Calculated properties

r2SCAN on HSE06 geometries run on monoclinic HfO₂ (P2₁/c), Fe in an interstitial position (Feᵢ), charge +2, spin 2, about Ci symmetry, nucleus: Hf with 7 O at 2.04 to 2.24 Å and 1 Fe at 2.54 Å, 2.54 Å from the atom with the most spin, mean of 2 alike (remark: hardly checked against measurements for such a metal; the isotropic part lacks core polarization) finished: A_iso(¹⁷⁷Hf) = -4.30 MHz, axial part (A∥ − A_iso)/2 of the ¹⁷⁷Hf hyperfine tensor = -0.28 MHz